A (001) slab of Ti3W5Ru2 [P4/mmm] was studied in DFT-r2SCAN, where its surface energy equals 2.91 J/m2. Within DFT-r2SCAN, a (10-1) slab of Be2GaAl5Si2N10 [P2_1] is found to have a surface energy of 1.98 J/m2. A (01-13) slab of Zn2SnSbAsTe [P3m1] was studied in r2SCAN+rVV10, where its surface energy equals 0.55 J/m2. Within DFT-r2SCAN, a (100) slab of BeB10C4 [C2] is found to have a surface energy of 2.49 J/m2. A (310) slab of Th4AuAs3 [Pm-3m] was studied in r2SCAN+rVV10, where its surface energy equals 1.40 J/m2. Within r2SCAN+rVV10, a (100) slab of SrCa3Pb2Sn2Po6Te2 [Fmmm] (remark: may be polar) is found to have a surface energy of 0.38 J/m2. A (0001) slab of Sc3HfIrPt3BiSb3 [R3m] was studied in DFT-r2SCAN (remark: may be polar), where its surface energy equals 1.52 J/m2. Within DFT-r2SCAN, a (011) slab of ZrMnNi [Amm2] is found to have a surface energy of 2.03 J/m2. Within DFT-r2SCAN, a (21-30) slab of Mn6PbSn [P-6m2] is found to have a surface energy of 0.94 J/m2. Within DFT-PBEsol, a (001) slab of Zr3CoC3 [Pmmm] is found to have a surface energy of 2.18 J/m2. Within r2SCAN+D4, a (0001) slab of 1T-vanadium diselenide [P-3m1] is found to have a surface energy of 0.16 J/m2. Within DFT-r2SCAN, a (101) slab of NaSrNbVO6 [I4_122] is found to have a surface energy of 0.98 J/m2. A (11-20) slab of Fe2Pd3CuAl6 [P-3m1] was studied in DFT-r2SCAN, where its surface energy equals 1.50 J/m2. A (110) slab of CaY2O4 [I-42d] was studied in DFT-r2SCAN, where its surface energy equals 1.52 J/m2. Within r2SCAN+rVV10, the (001) surface of RbSb [P212121] is found to have a surface energy of 0.25 J/m2. A (31-1) slab of Ti2Mn3Al [C2/m] was studied in DFT-r2SCAN, where its surface energy equals 1.95 J/m2. Within r2SCAN+rVV10, a (110) slab of KNbMoO6 [P4bm] (remark: perhaps lowered by a distortion) is found to have a surface energy of 0.79 J/m2. Within DFT-r2SCAN, a (10-12) slab of Mn4GaSb [P-6m2] is found to have a surface energy of 0.95 J/m2. A (11-23) slab of NaF3 [R-3m] was studied in DFT-r2SCAN (remark: perhaps lowered by a distortion), where its surface energy equals 0.22 J/m2. Within r2SCAN+rVV10, the (11-20) surface of TiVTe2 [P63/mmc] is found to have a surface energy of 0.88 J/m2. Within DFT-r2SCAN, a (100) slab of Na4Li2Cu4SiTe7 [C222_1] is found to have a surface energy of 0.21 J/m2. A (101) slab of BaSr3Ag4Bi4 [C2/m] was studied in r2SCAN+rVV10, where its surface energy equals 0.74 J/m2. Within r2SCAN+rVV10, a (331) slab of cubic boron arsenide (remark: may be polar) is found to have a surface energy of 2.11 J/m2. The (12-30) surface of Er2Fe6Co6P7 [P-6] was studied in DFT-r2SCAN, where its surface energy equals 2.09 J/m2.